First-principles data

Crystal  Space group  Functional  net magnetization [μB per atom]
ZrTe3 (zirconium tritelluride)  C2/m  r2SCAN+D4  0.00